{"formula": "surface reaction CH3C(C)C(CH2)CH3* + O* ⟶ CH3C(C)C(CH)CH3* + OH* on the Ru(0001) slab", "xc": "r2SCAN+rVV10//rev-vdW-DF2", "remark": "not checked against measurements", "surface reaction energy ΔE, each adsorbate in its own cell [eV]": 0.18}